Calculated properties

ScZrMo2C4 (P-3m1, no. 164), spin-orbit: if heavy by r2SCAN meta-GGA => logarithmic average phonon frequency ω_log in r2SCAN, including any spin-orbit correction 34.6 meV, clean-limit λL (r2SCAN, SOC-corrected where applicable) 82 nm, clean-limit coherence length (r2SCAN, with any SOC correction) 16 nm, relative width of the superconducting gap distribution on the Fermi surface in r2SCAN, with any spin-orbit coupling correction 15 %, electron–phonon coupling constant times mean square phonon energy (r2SCAN, including any spin–orbit correction) 1757 meV²